At the B2GP-PLYP-D3(BJ)//ωB97X-D3(BJ) level, the gas-phase dissociation Zr(NCO)(NMe2)3 → Zr(NMe2)3 + NCO (remark: not checked against measurements) shows a bond strength (BDE, 0 K) of 5.66 eV. At the HSE06 level, the arsenic–scandium complex (As_Si–Sc_Si) in 4H-silicon carbide (ground-state configuration in each charge state) (remark: not checked against measurements) shows a relaxation volume at charge +1, Fermi level at the top of the valence band of 10.9 Å³, a trace of the relaxation volume tensor for q = +1, E_F at the CBM of 11.3 Å³, a dE_f/dε_∥ ((001) biaxial strain, tension positive, charge state +1, E_F = E_VBM) of -368 meV/%, a minimum ∂E_form/∂ε over orientations, uniaxial tension along [100] with lateral relaxation, charge state +1, Fermi level at E_v of -149 meV/% and a strain coefficient of the formation energy (tension positive) for uniaxial loading along [100] with free lateral relaxation, most positive over orientations, charge +1, Fermi level at E_V of -144 meV/%. According to PBEsol, a random distribution of Zn on the Al sublattice of aluminum (space group Fm-3m, #225) (c = 5.8/100 per lattice site) has a root-mean-square displacement of atoms from their ideal lattice positions of 0.01 Å and a maximum principal strain of any cell against the equal-volume ideal crystal, uncertainty up to 2 percentage points of 0.5 %. At the ωB97M-V//r²SCAN+rVV10 level, the reaction Ni* + TMEDA(g) → Ni(TMEDA)* (TMEDA = tetramethylethylenediamine) at the added Ni atom (originally bonded to 4 Cl) on NiCl2(10-14) with one added NiCl2 unit (1.44 nm² surface cell) (remark: not checked against measurements) shows a ligand-uptake reaction energy of -3.01 eV.